First-principles data

Within DFT (r2SCAN), Ba4Ir2O9 (space group P-3m1) is found to have a calculated band-gap energy of 0.00 eV.
Within PBEsol+SOC, BaCa2Ag2Sn2 (space group R-3m) is found to have a Tc (μ* = 0.10) of 0.00 K and a Tc (μ* = 0.16) of 0.00 K.
Within r2SCAN+U, defect pyrochlore RbFe2F6 is found to have an upper limit of the phonon spectrum of 581 1/cm, a ⟨ωph⟩ of 246 1/cm, an equivalent Debye temperature for the first phonon frequency moment of 472 K, a widest gap in the phonon density of states of 0 1/cm, a vibrational zero-point energy of 45.8 meV atom⁻¹ and a gravimetric heat capacity at constant volume (298 K) of 0.624 J g⁻¹ K⁻¹.
EuFe4Al8 (space group I4/mmm) was studied in DFT (r2SCAN), where its rms atomic displacement of europium per Cartesian direction at 298 K equals 0.070 angstrom, its rms atomic displacement of iron per Cartesian direction at 298 K equals 0.066 angstrom and its rms atomic displacement of aluminum per Cartesian direction at 298 K equals 0.077 angstrom.
Within DFT (r2SCAN), LaMg2Cu9 (space group P63/mmc) is found to have an energy below which phonons contribute half of the electrical resistivity at 77 K of 12 meV.
Mobile electrons in antifluorite magnesium methanide was studied in r2SCAN+SOC (remark: The undoped crystal's own electrons and holes change the coefficient by 10 μV/K or more up to 10¹⁸ per cm³ at 900 K, and the second set's often at heavier doping and lower temperature too. Those values hang on the gap, and on giving electrons and holes the same relaxation time. r2SCAN usually makes a gap too narrow. HSE06 gives these bands a gap of 1.39 eV), where its (PF/τ)_max (300 K) equals 6.9 ×10¹⁰ W/(m K² s), its (PF/τ)_max (600 K) equals 19 ×10¹⁰ W/(m K² s) and its (PF/τ)_max (900 K) equals 34 ×10¹⁰ W/(m K² s).
ordered Ba0.5Sr0.5Si (space group Amm2) was studied in DFT (r2SCAN), where its high-energy cut-off of the phonon spectrum equals 42 meV.
Within HSE06+SOC, mobile electrons in diopside-type CaMgGe2O6 is found to have a thermopower at 300 K for a doping level of 1e+18 cm⁻³ of -375 μV K⁻¹, a thermopower at 300 K for a doping level of 1e+19 cm⁻³ of -187 μV K⁻¹ and a thermopower at 300 K for a doping level of 1e+20 cm⁻³ of -56 μV K⁻¹.
Gd4Zr3O12 (space group P-1) (at 600 K) was studied in DFT (r2SCAN), where its lattice thermal conductivity κL in the a direction equals 1.9 W m-1 K-1, its b-direction phonon thermal conductivity kph equals 1.9 W m-1 K-1 and its lattice thermal conductivity along the c axis equals 1.6 W m-1 K-1.
Within DFT (r2SCAN), YAsP4 (space group P21/m) (temperature: 300 K) is found to have an ω at 50% κph accumulation of 60 1/cm and an ω at 90% κph accumulation of 129 1/cm.
Within hybrid DFT (HSE06), the Mg 2p3/2 core level of MgB9N (space group R-3m) is found to have a binding energy with respect to the top of the valence band of 50.22 eV.
vanadium hemicarbide (space group P-3m1) was studied in DFT (r2SCAN), where its rms atomic displacement of vanadium per Cartesian direction at 0 K equals 0.036 angstrom and its rms atomic displacement of carbon per Cartesian direction at 0 K equals 0.049 angstrom.